DFT results

## hafnium aluminum carbide (Hf3Al4C6) [#166]
r²SCAN results
resistivity at 300 K: 34 μΩ cm

## calcium copper phosphide (CaCu4P2) [#136]
GGA-PBEsol results
resistivity at 300 K: 17 μΩ cm

## Mg2Ga5 [I4/mmm]
GGA-PBEsol results
resistivity at 300 K: 17 μΩ cm

## α′-Ag3In
r²SCAN results
resistivity at 300 K: 6 μΩ cm

## CGaTa2 MAX phase
r²SCAN results
resistivity at 300 K: 19 μΩ cm

## Y-Cu-Be compound YCu4Be [#187]
r²SCAN results
resistivity at 300 K: 16 μΩ cm

## Mg-Au-Hg compound Mg4AuHg [#26]
r²SCAN results
resistivity at 300 K: 10 μΩ cm

## Y-Cu-Sn compound Y3Cu6Sn5 [#71]
r²SCAN results
resistivity at 300 K: 31 μΩ cm

## Sc5O5N [C2/m]
GGA-PBEsol results
resistivity at 300 K: 18 μΩ cm

## CInZr2 MAX phase
r²SCAN results
resistivity at 300 K: 15 μΩ cm

## Pt3GaB [R32]
r²SCAN results
resistivity at 300 K: 51 μΩ cm

## Ba-Ag-Zn compound Ba3Ag3Zn [#12]
r²SCAN results
resistivity at 300 K: 72 μΩ cm

## SrCdGa [C2/m]
r²SCAN results
resistivity at 300 K: 38 μΩ cm